According to r²SCAN, CuCo2FeCr8S16 (space group R3m, #160) has a shear modulus of elasticity of 46.5 GPa, an elastic modulus (E) of 120 GPa, a Poisson ratio (ν) of 0.29, a ρ of 3.98 g cm⁻³, a modulus of hydrostatic compression of 93.5 GPa and an elastic anisotropy index Aᵁ of 0.11.
According to r²SCAN+rVV10, LiTl3Np2Te6 (space group C2/m, #12) has a first-neighbor distance r(Np–Te) of 3.04 Å, a first-neighbor distance r(Li–Te) of 3.08 Å and a first-neighbor distance r(Tl–Te) of 3.39 Å.
According to GW (G₀W₀@r²SCAN), silver nitrate (AgNO3) (space group R3c, #161) has a theoretical smallest direct band-gap energy Eg,dir of 4.61 eV, a Z factor at the valence band edge of 0.75, a quasiparticle renormalization factor Z at the CBM of 0.78, a bandgap calculated with spin–orbit coupling (SOC) of 4.35 eV and a theoretical lowest direct energy gap with spin–orbit effects of 4.53 eV.
According to r²SCAN, Cu2PtS4 (space group Imma, #74) has a D(EF) with spin-orbit interaction of 0.40 per eV per atom and a cohesive energy including spin-orbit coupling of 3.84 eV per atom.